Calculated properties

formula  symmetry  case  method  remark  result
Ta6Cu3Ag  Amm2  -  HSEsol+SOC  -  DOS within ~0.2 eV of E_F 0.473 states/eV per atom
ScTaGa  P4/nmm  -  r2SCAN+rVV10  doubtful  DOS within ~0.2 eV of E_F 0.456 states/eV per atom
YAuAgAl  F-43m  in the YAuAgIn lattice  DFT-HSE06  -  DOS within ~0.2 eV of E_F 0.338 states/eV per atom; mean carrier speed at the Fermi energy 8.017 10⁵ m/s
TiSe2  P42/mnm  -  mTASK  -  DOS within ~0.2 eV of E_F 0.067 states/eV per atom
VAu  Pmma  -  DFT-r2SCAN  -  DOS within ~0.2 eV of E_F 0.951 states/eV per atom; mean carrier speed at the Fermi energy 2.850 10⁵ m/s; Voigt–Reuss–Hill shear modulus 47.34 GPa; Young's modulus E in the Hill approximation 131.3 GPa; direction-averaged Drude plasma frequency 4.156 eV; orientationally averaged ρλ figure of merit 9.812 10⁻¹⁶ Ω m²
CrGe  P213  +1% isotropic strain within the (001) plane  DFT-PBEsol  -  DOS within ~0.2 eV of E_F 0.961 states/eV per atom; spin polarization ratio near the Fermi energy 32.36 %; maximum atom-resolved spin moment 0.797 Bohr magnetons; E(ε) − E(0) 2.692 meV per atom; average in-plane stress (tensile positive) 3.237 GPa
ZnZrTa  Cmme  in the MgZrTa lattice  DFT-r2SCAN  -  DOS within ~0.2 eV of E_F 1.061 states/eV per atom; direction-averaged Drude plasma frequency 4.555 eV; orientationally averaged ρλ figure of merit 10.60 10⁻¹⁶ Ω m²
RhNi2Mg3  P4/mmm  -  optB88-vdW  -  DOS within ~0.2 eV of E_F 0.399 states/eV per atom